{"formula": "AlF2⁺ + NH2⁻ channel in the electron-impact ion-pair dissociation of gas-phase AlF2(NH2)", "xc": "CCSD(T)//ωB97X-D3(BJ)", "remark": "not checked against measurements", "Eth (thermochemical, 0 K) [eV]": 12.53}
{"formula": "the gas-phase ion-pair formation e⁻ + Se(OH)(OiPr) → Se(OiPr)⁺ + OH⁻ + e⁻", "xc": "r²SCAN-D4//ωB97X-D3(BJ)", "remark": "not checked against measurements", "Eth (thermochemical, 0 K) [eV]": 9.41}
{"formula": "gas-phase ion-pair formation e⁻ + CF2=CFCH=CH2 → CH2CHCFCF⁺ (rearranged) + F⁻ + e⁻", "case": "parent molecule: 1,1,2-trifluoro-1,3-butadiene", "xc": "r²SCAN-D4//ωB97X-D3(BJ)", "remark": "not checked against measurements", "Eth (thermochemical, 0 K) [eV]": 9.18}
{"formula": "gas-phase ion-pair formation e⁻ + HfCpCl3 → HfCpCl2⁺ + Cl⁻ + e⁻", "xc": "r²SCAN-D4//ωB97X-D3(BJ)", "remark": "not checked against measurements", "Eth (thermochemical, 0 K) [eV]": 8.28}
{"formula": "Ge(SH)2⁺ + SH⁻ channel in the electron-impact ion-pair dissociation of gas-phase Ge(SH)3", "xc": "B2GP-PLYP-D3(BJ)//ωB97X-D3(BJ)", "remark": "not checked against measurements", "Eth (thermochemical, 0 K) [eV]": 8.06}
{"formula": "gas-phase dissociative electron attachment e⁻ + AlMe2(CF3) → AlMe2⁻ + CF3", "xc": "PBE0-D3(BJ)//ωB97X-D3(BJ)", "remark": "not checked against measurements", "Eth (thermochemical, 0 K) [eV]": 2.54}
{"formula": "gas-phase dissociative ionization e⁻ + Et2S2 → CH3CHSSCH2CH3⁺ + H + 2 e⁻", "case": "parent molecule: diethyl disulfide", "xc": "B2GP-PLYP-D3(BJ)//ωB97X-D3(BJ)", "remark": "not checked against measurements", "Eth (thermochemical, 0 K) [eV]": 10.30}
{"formula": "gas-phase ion-pair formation e⁻ + BMe3(NH3) → BMe2(NH3)⁺ + CH3⁻ + e⁻", "xc": "B2GP-PLYP-D3(BJ)//ωB97X-D3(BJ)", "remark": "not checked against measurements", "Eth (thermochemical, 0 K) [eV]": 8.61}
{"formula": "the gas-phase ion-pair formation e⁻ + CuCp(NH3) → Cu(NH3)⁺ + Cp⁻ + e⁻", "xc": "B2GP-PLYP-D3(BJ)//ωB97X-D3(BJ)", "remark": "not checked against measurements", "Eth (thermochemical, 0 K) [eV]": 7.28}
{"formula": "gas-phase ion-pair formation e⁻ + HfF4(NMe3) → HfF3(NMe3)⁺ + F⁻ + e⁻", "xc": "r²SCAN-D4//ωB97X-D3(BJ)", "remark": "not checked against measurements", "Eth (thermochemical, 0 K) [eV]": 9.06}
{"formula": "gas-phase dissociative electron attachment e⁻ + Nb(NMe2) → Nb + NMe2⁻", "xc": "B2GP-PLYP-D3(BJ)//ωB97X-D3(BJ)", "remark": "not checked against measurements", "Eth (thermochemical, 0 K) [eV]": 3.12}
{"formula": "gas-phase dissociative electron attachment e⁻ + Me2SO2 → CH3SO2CH2⁻ + H", "case": "parent molecule: dimethyl sulfone", "xc": "CCSD(T)//ωB97X-D3(BJ)", "remark": "not checked against measurements", "Eth (thermochemical, 0 K) [eV]": 2.30}
{"formula": "gas-phase DEA reaction NbS2 + e⁻ → NbS⁻ + S", "xc": "B2GP-PLYP-D3(BJ)//ωB97X-D3(BJ)", "remark": "not checked against measurements; a ground state's spin is unsure", "Eth (thermochemical, 0 K) [eV]": 4.12}
{"formula": "gas-phase dissociative ionization e⁻ + TaCl3(NMe2) → TaCl2(NMe2)⁺ + Cl + 2 e⁻", "xc": "PBE0-D3(BJ)//ωB97X-D3(BJ)", "remark": "not checked against measurements", "Eth (thermochemical, 0 K) [eV]": 11.06}
{"formula": "the gas-phase ion-pair formation e⁻ + PFBr2 → PBr2⁺ + F⁻ + e⁻", "xc": "ωB97M-V//ωB97X-D3(BJ)", "remark": "not checked against measurements", "Eth (thermochemical, 0 K) [eV]": 9.97}
{"formula": "the gas-phase dissociative ionization e⁻ + SiMe(NEt2) → SiMe⁺ + NEt2 + 2 e⁻", "xc": "PBE0-D3(BJ)//ωB97X-D3(BJ)", "remark": "not checked against measurements", "Eth (thermochemical, 0 K) [eV]": 10.91}
{"formula": "gas-phase dissociative ionization e⁻ + nPrSH → CH3CH2CH2S + H⁺ + 2 e⁻", "case": "parent molecule: 1-propanethiol", "xc": "r²SCAN-D4//ωB97X-D3(BJ)", "remark": "not checked against measurements", "Eth (thermochemical, 0 K) [eV]": 17.15}
{"formula": "gas-phase dissociative ionization e⁻ + InMe(SH) → In(SH) + CH3⁺ + 2 e⁻", "xc": "PBE0-D3(BJ)//ωB97X-D3(BJ)", "remark": "not checked against measurements", "Eth (thermochemical, 0 K) [eV]": 10.85}
{"formula": "gas-phase electron-impact dissociative ionization e + RuH2Cl → RuHCl⁺ + H + 2e", "xc": "r²SCAN-D4//ωB97X-D3(BJ)", "remark": "not checked against measurements; a species has a lower, rearranged form", "Eth (thermochemical, 0 K) [eV]": 10.94}
{"formula": "gas-phase dissociative electron attachment e⁻ + InF3(SMe2) → InF3⁻ + Me2S", "xc": "PBE0-D3(BJ)//ωB97X-D3(BJ)", "remark": "not checked against measurements", "Eth (thermochemical, 0 K) [eV]": -1.17}
{"formula": "the gas-phase dissociative ionization e⁻ + CF3CF=CHF → CHF=CF + CF3⁺ + 2 e⁻", "case": "parent molecule: (Z)-1,2,3,3,3-pentafluoropropene", "xc": "r²SCAN-D4//ωB97X-D3(BJ)", "Eth (thermochemical, 0 K) [eV]": 13.47}
{"formula": "gas-phase electron-impact dissociative ionization e + AsCl2(NCO) → AsCl(NCO)⁺ + Cl + 2e", "xc": "B2GP-PLYP-D3(BJ)//ωB97X-D3(BJ)", "remark": "not checked against measurements", "Eth (thermochemical, 0 K) [eV]": 11.44}
{"formula": "gas-phase dissociative electron attachment e⁻ + SiF3(hfac) → SiF2(hfac)⁻ + F", "case": "hfac: hexafluoroacetylacetonato", "xc": "B2GP-PLYP-D3(BJ)//ωB97X-D3(BJ)", "remark": "not checked against measurements", "Eth (thermochemical, 0 K) [eV]": 2.24}
{"formula": "gas-phase ion-pair formation e⁻ + InH3(py) → InH2(py)⁺ + H⁻ + e⁻", "case": "py: pyridine", "xc": "PBE0-D3(BJ)//ωB97X-D3(BJ)", "remark": "not checked against measurements", "Eth (thermochemical, 0 K) [eV]": 7.63}